Calculated properties

Q: What does r2SCAN on HSE06 geometries give for an oxygen–gallium defect pair (O_As–Ga_As) in zinc-blende gallium arsenide (charge 0, spin 1/2, about C1 symmetry)?
A: The total spin population on the As atoms is 0.39 electrons, the total spin population on the Ga atoms is 0.61 electrons and the total spin population on the O atoms is 0.00 electrons.